- La6Au3N2 in I4/mmm: r²SCAN colour CIELAB (L*) 74, colour CIELAB (a*) 1, colour CIELAB (b*) 17, colour CIELAB (C*) 17
- Ti4CoBi2 in I4/mcm: r²SCAN elastic constant (C11) 157 GPa, elastic constant (C12) 37.0 GPa, elastic constant (C13) 50.4 GPa, elastic constant (C33) 197 GPa, elastic constant (C44) 49.6 GPa, elastic constant (C66) 53.8 GPa
- Sc2Ir in Fd-3m: r²SCAN (remark: metallic, and in good metals electrons carry most of the heat) bulk over shear modulus 4.33, longitudinal sound speed 4.45 km/s, transverse sound speed 1.87 km/s, mean sound speed 2.12 km/s, Debye temperature 235 K, minimum lattice thermal conductivity 0.63 W/(m K)
- Yb(OH)2Cl in Pnma: r²SCAN+rVV10 hole mass (along c) 1.0 m_e, hole mass (along a) 3.9 m_e, hole mass (along b) 5.2 m_e
- Hf3NiAu2Zn3 in P-62m: r²SCAN mean Bader basin volume (Hf) 14.1 Å³, mean Bader basin volume (Ni) 15.7 Å³, mean Bader basin volume (Au) 24.9 Å³, mean Bader basin volume (Zn) 14.9 Å³
- Ca2Pt3Si in R-3m: r²SCAN formation energy -1.1 eV/atom
- Fr2Mg3S4 in Ibam: r²SCAN+rVV10 volume 28 Å³/atom
- YPtIn6 in P4/mmm: r²SCAN resistivity times mean free path along worst axis 32.1 ×10⁻¹⁶ Ω m²
- NiRuAl2 in Fm-3m: r²SCAN states at the Fermi level per eV per atom of its element (Ni 3d) 0.52, states at the Fermi level per eV per atom of its element (Ru 4d) 0.65, states at the Fermi level per eV per atom of its element (Al 3p) 0.15
- Sr2MgPd4Bi3 in P-4m2: r²SCAN+rVV10 calculated band gap with spin-orbit coupling 0.00 eV
- PtAg2Au2 in P-1: r²SCAN resistivity times mean free path along worst axis 16.6 ×10⁻¹⁶ Ω m²
- La8As3NTe4 in R-3m: r²SCAN+rVV10 interband ε2 (0.5 eV) 21, interband ε2 (0.75 eV) 13, interband ε2 (1 eV) 8.2, interband ε2 (1.25 eV) 5.7, interband ε2 (1.5 eV) 2.7, interband ε2 (2 eV) 2.6
- Sc6NiZn5 in Cmmm: r²SCAN formation energy -0.4 eV/atom
- SrPdTeO6 in P312: r²SCAN shear modulus 48.3 GPa, Young's modulus 126 GPa, Poisson ratio 0.30, density 5.47 g/cm³, hydrostatic bulk modulus 97.4 GPa, universal anisotropy index 0.73
- FeAl3 in Cmcm: r²SCAN interband ε2 (0.5 eV) 25, interband ε2 (0.75 eV) 29, interband ε2 (1 eV) 23, interband ε2 (1.25 eV) 18, interband ε2 (1.5 eV) 12, interband ε2 (2 eV) 11
- Ba3Sc2WO9 in P-3m1: r²SCAN elastic constant (C11) 265 GPa, elastic constant (C12) 83.9 GPa, elastic constant (C13) 80.2 GPa, elastic constant (C33) 269 GPa, elastic constant (C44) 87.3 GPa, elastic constant (C14) 3.6 GPa
- SrPdCuSb2 in P4/nmm: r²SCAN mean Bader charge (Sr) 1.44 e, mean Bader charge (Pd) -0.75 e, mean Bader charge (Cu) -0.08 e, mean Bader charge (Sb) -0.30 e
- CsLaTe4 in P4/nbm: r²SCAN+rVV10 mean Bader charge (Cs) 0.78 e, mean Bader charge (La) 1.70 e, mean Bader charge (Te) -0.62 e
- Mg2RhZn6 in P42/mnm: r²SCAN wavelength (dip in reflectance) 400 nm, reflectance (dip in reflectance) 58 %
- Ca2BiIrO6 in P21/c: HSE06 sizes of the largest moments within atomic spheres (Ir) 0.90 μB, sizes of the largest moments within atomic spheres (O) 0.12 μB
- Cs2CoCl4 in Pnma: r²SCAN+U+rVV10 gap slope with pressure -50.8 meV/GPa, calculated gap slope with log volume 0.82 eV, calculated least direct gap slope with log volume 1.01 eV, log moment slope with log volume 0.01, hydrostatic bulk modulus 16.2 GPa [observed: bulk modulus = 17 GPa]
- Mo2N in Pbcn: r²SCAN states at the Fermi level 0.62 per eV per atom
- RhTe2S6 in C2/m: r²SCAN+rVV10 elastic constant (C46) -0.1 GPa
- Ba2CdPuS5 in Cmc21: r²SCAN+rVV10 electron density of states mass 8.1 m_e, effective density of conduction states at 300 K 5.8e+20 per cm³, distance to the next conduction band of its spin 0.00 eV, distance to the conduction bottom of the other spin 1.34 eV, hole mass 3.6 m_e, hole density of states mass 2.3 m_e